Computed values

Within rev-vdW-DF2, the reaction AlH(CH3)Cl* → AlH(CH3)* + Cl* on Al/Cu-terminated θ-CuAl2(101) is found to have a d(Al–Cl) at the transition state for the bond being cleaved of 3.16 Å, an absolute value of the transition-state imaginary frequency, frozen slab of 69 1/cm, a net Bader charge on the adsorbate in the activated complex of -0.46 e and a ΔE_ZPE‡ for the forward reaction of -0.02 eV.

Within LAK on r2SCAN geometries, an In atom (bonded to 5 O; 3.52 Å from the defect) at interstitial H (charge -1; as H on metal; nearest metals In at 1.8 Å, In at 2.1 Å, In at 2.3 Å, In at 2.8 Å and In at 3.5 Å) in a-InGaO (In:Ga = 3:1) (remark: such values missed their lab check, which had only other elements; a learned potential made the glass; usually not the lowest form at this charge) is found to have a ¹¹⁵In nuclear quadrupole coupling constant (C_Q) of 236 MHz.

substitutional Nb at the Al site of the Σ5 (310)[001] symmetric tilt grain boundary in CsCl-type RhAl (1 solute atom per 0.84 nm²) was studied in DFT (PBEsol) (remark: not checked against measurements), where its effect of solute on work of separation, per solute atom, Rice-Wang (positive = cohesion-enhancing, negative = embrittling), without solute rearrangement to other surface sites equals 0.39 eV.

Within LAK on r2SCAN geometries, an O atom (bonded to 1 Ga and 3 Zn; 2.80 Å from the defect) at an O vacancy holding two H (charge 0; as two H on metals; the missing O was bonded to 1 Ga and 3 Zn; nearest metals Ga at 1.6 Å, Zn at 2.1 Å, Zn at 2.2 Å, Zn at 3.0 Å and Zn at 3.5 Å) in a-GaZnO (Ga:Zn = 1:5) (remark: such values missed their lab check; a learned potential made the glass; includes a lasting rearrangement of the glass) is found to have a nuclear quadrupole coupling constant C_Q of ¹⁷O of 1.83 MHz.

diffusion of the pair of substitutional Nb and a vacancy on Al sites along the Σ3 (111)[1-10] symmetric tilt grain boundary in CsCl-type IrAl was studied in RPBE (remark: not checked against measurements), where its segregation energy referenced to the identical defect in bulk IrAl (negative values favor segregation) equals -0.48 eV.

gaseous TaCl2I (name: dichloroiodotantalum) was studied in G0W0@ωB97X-D3(BJ)//ωB97X-D3(BJ) (remark: not checked against measurements; a ground state's spin is unsure), where its binding energy of occupied level 1 counted down from the HOMO, degenerate levels counted once equals 7.4 eV, its binding energy of occupied level 2 counted down from the HOMO, degenerate levels counted once equals 8.6 eV, its binding energy of occupied level 3 counted down from the HOMO, degenerate levels counted once equals 10.2 eV, its binding energy of occupied level 4 counted down from the HOMO, degenerate levels counted once equals 10.7 eV, its binding energy of occupied level 5 counted down from the HOMO, degenerate levels counted once equals 11.4 eV and its binding energy of occupied level 6 counted down from the HOMO, degenerate levels counted once equals 12.7 eV.

the gas-phase dissociative electron attachment e⁻ + ScH(NEtMe)2 → Sc(NEtMe)2⁻ + H was studied in r2SCAN-D4//ωB97X-D3(BJ) (remark: not checked against measurements), where its thermochemical threshold at 0 K equals 2.55 eV.

A surface Cu atom (bonded to 9 Cu, and to Si of the adsorbate; level with the adsorbate-free surface's top heavy atom; one of 2 alike) beside reacted SiH3(OH) (split into H3OSi (on Cu) and H (on Cu)) on bare Cu(111) (coverage 1.14 per nm²) was studied in r2SCAN ΔSCF on r2SCAN+rVV10 geometries (remark: its lab check passed, but had no case like this; other products may be lower), where its Cu 2p3/2 core-level binding energy (CLBE, Fermi-level reference, aligned to one measured peak) equals 932.86 eV, its ΔEB(Cu 2p3/2) relative to the substrate line equals 0.06 eV, its initial-state component of the Cu 2p3/2 binding energy shift with respect to the substrate line equals 0.05 eV and its core-hole screening contribution to the Cu 2p3/2 BE shift relative to the substrate signal equals 0.01 eV.

Within HSE06 hybrid DFT, an O atom (bonded to 2 Si at 1.60 to 1.67 Å with an angle of 119°; 4.6 Å from the defect's centre; 1.8 Å into the amorphous SiO2 from the interface) at an O vacancy with 2 La in place of Hf and Zr beside it (charge 0; 0.8 Å into the orthorhombic Hf0.5Zr0.5O2 from the interface) in a stack of orthorhombic Hf0.5Zr0.5O2(100)/amorphous SiO2 stack (remark: one small model of the interface; the alloy is an ordered stand-in; includes a wider rearrangement of the stack; atoms move off their sites) is found to have a q_IAO(O) in the ground state of -0.90 e.

Within r2SCAN-D4//ωB97X-D3(BJ), gaseous RuBrCl3 (remark: a ground state's spin is unsure) is found to have an ET − ES of 16.3 kJ/mol and an energy of the quintet relative to the singlet of -9.8 kJ/mol.

Within HSE06 hybrid DFT, C on Si's site near the interface of nitrided SiO2 on the polar faces of 4H-SiC (0.9 Å into the amorphous SiO2 from interface 2, the C face, (000-1), of 4H-SiC against nitrided SiO2, at a site bonded to 1 C + 3 O) (remark: one site in one model; one charge is only metastable; includes a wider rearrangement of the stack; not converged with the cell's size; this method missed its lab check) is found to have a thermodynamic transition level ε(+2/0) relative to the 4H-SiC valence band maximum of -0.19 eV, a +2/0 transition level below the CBM of 4H-SiC of 3.33 eV, a Fermi level above the amorphous SiO2 VBM at which charge states +2 and 0 have equal formation energy of 2.08 eV and a thermodynamic transition level (+2/0), energy below the conduction band minimum of amorphous SiO2 of 5.39 eV.

Cd on Zn's site at the threading edge (a-type) dislocation in hexagonal ZnO (P6_3mc, hexagonal) (Burgers vector 1/3⟨11-20⟩, line along [0001], glide plane (1-100), core structure: 8 ring, one defect per 10.4 Å of line) was studied in HSE06 on r2SCAN geometries (remark: not checked against measurements), where its ground-state charge of the core-segregated defect with EF at the middle of the band gap equals 0.00 e and its equilibrium charge state q in the bulk for EF = E_VBM + Eg/2 equals 0.00 e.